YInHfTe5 (space group P1)
functional: r2SCAN+rVV10
V/N: 34 Å^3/atom